bare (0001) facet of β-phase Si₃N₄, band of the rock of CH3 bonded to Si (the 2nd highest in wavenumber of 3 such; 3 modes per cell) at the reacting site after the step SiMe3(NMe2) → SiMe3* + NMe2*, simulation cell of 1.5 nm² | rev-vdW-DF2 (remark: not checked against measurements; the product may have lower forms) | infrared intensity I_⊥ (per cell, field perpendicular to the surface plane): 35 km/mol
α-cristobalite SiO₂(101) surface with 4.9 single silanol groups per nm², band of the twist of CH2 bonded to C and N (mixed with the rock of CH3 bonded to C; wag of CH2 bonded to C and N; 6 modes per cell) at the reacting site after the step O-H* + Hf(NEt2)4 → O-Hf(NEt2)3* + HNEt2, simulation cell of 1.6 nm² | rev-vdW-DF2 (remark: not checked against measurements; the product may have lower forms) | infrared intensity I_⊥ (per cell, field perpendicular to the surface plane): 6.2 km/mol
hydroxylated monoclinic HfO2(001), with 7.6 bridging OH per nm², band of the bend of OH bonded to two Hf (the 2nd highest in wavenumber of 4 such; one mode per cell) at the reacting site after the step O-H* + O-HfCl3* → (O)2HfCl2* + HCl (earlier: HfCl4 binds at O-H and loses Cl as HCl; one surface proton had also moved), 1.1 nm² cell | r²SCAN+rVV10 (remark: not checked against measurements; the product may have lower forms) | infrared intensity I_⊥ (per cell, field perpendicular to the surface plane): 52 km/mol
amorphous InGaZnO₄ surface carrying 6.9 × 10¹⁴ OH/cm², band of the symmetric C-H stretch of CH3 bonded to Al (2 modes per cell) at the reacting site before the step O-H* + O-AlMe2* → (O)2AlMe* + CH4 (earlier: AlMe3 monomer binds at O-H and loses Me as CH4), simulation cell of 1.2 nm² | r²SCAN+rVV10 (remark: not checked against measurements; one small patch, and a learned potential made the glass; noisy force constants) | infrared intensity I_⊥ (per cell, field perpendicular to the surface plane): 5.6 km/mol
adsorbate-free α-Al₂O₃(0001), band of the Al-F stretch of F bonded to Al (one mode per cell) at the reacting site after the step MoF6 → MoF5* + F*, simulation cell of 1.4 nm² | rev-vdW-DF2 (remark: not checked against measurements; the product may have lower forms) | infrared intensity I_⊥ (per cell, field perpendicular to the surface plane): 87 km/mol
Ru(0001)-(2×2)-O (hcp hollow, 1/4 ML), band of the antisymmetric C-H stretch of CH3 bonded to Ru (2 modes per cell) at the reacting site after the step InMe3 → InMe2* + Me*, simulation cell of 1.0 nm² | r²SCAN+rVV10 (remark: not checked against measurements; the product may have lower forms) | infrared intensity I_⊥ (per cell, field perpendicular to the surface plane): 0.1 km/mol
bare Mo(110), band of the N-H stretch of NH bonded to three Mo (one mode per cell) at the reacting site after the step NH2* → NH* + H* (earlier: NH2 is adsorbed alone), 1.1 nm² cell | PBEsol (remark: not checked against measurements; the product may have lower forms) | infrared intensity I_⊥ (per cell, field perpendicular to the surface plane): 20 km/mol
H/Si(001)-(2×1), band of the Si-H stretch of SiH2 bonded to two Si (4 modes per cell) at the reacting site before the step H* + H* → H2(g) (with both atoms from the first of two neighbouring top atoms that aren't dimerised (SiH-H and SiH-H); each site atom also has an outer H), simulation cell of 2.4 nm² | r²SCAN+rVV10 (remark: not checked against measurements) | infrared intensity I_⊥ (per cell, field perpendicular to the surface plane): 26 km/mol
bare buckled-dimer Ge(100)-p(2×2) surface, band of the rock of CH3 bonded to N (mixed with the rock of CH3 bonded to C; N-C stretch of CH2 bonded to C and N; the higher in wavenumber of 2 such; 6 modes per cell) at the reacting site after the step Hf(NEtMe)4 → Hf(NEtMe)3* + NEtMe*, simulation cell of 1.3 nm² | PBEsol (remark: not checked against measurements; another conformer than in r2SCAN+rVV10; the product may have lower forms; rough, from few k-points) | integrated IR absorption intensity per cell, summed over both in-plane polarisations: 370 km/mol
clean Ir(111), band of the rock of CH3 bonded to Ir (2 modes per cell) at the reacting site before the step Me* + H* → CH4 (earlier: CH4 dissociates at a bond to H), simulation cell of 1.0 nm² | PBEsol (remark: not checked against measurements) | infrared intensity I_⊥ (per cell, field perpendicular to the surface plane): 0.0 km/mol